interstitial Zn near the interface of amorphous SiO2 on amorphous InGaZnO4 (model 2), 0.7 Å into the amorphous SiO2 from interface 1, bonded to 4 O at charge +2, bonded to 4 O at charge 0 | HSE06 (remark: one site in one model; includes a wider rearrangement of the stack; not converged with the cell's size; this method missed its lab check) | Fermi level above the amorphous InGaZnO₄ VBM at which charge states +2 and 0 have equal formation energy: 2.36 eV | (+2/0) charge transition level below the CBM of amorphous InGaZnO₄: 0.26 eV | Fermi level above the amorphous SiO₂ VBM at which charge states +2 and 0 have equal formation energy: 3.80 eV | (+2/0) charge transition level below the CBM of amorphous SiO₂: 3.68 eV
C substituting for O near the a-Al₂O₃/a-InGaZnO₄ interface, 6.9 angstroms inside the InGaZnO₄ (amorphous) from interface 1 | TASK (remark: one site in one model; one charge is only metastable; includes a wider rearrangement of the stack; an unsure charge correction; the same calculation in HSE06 missed its lab check) | Fermi level above the amorphous InGaZnO₄ VBM at which charge states +6 and +5 have equal formation energy: 3.80 eV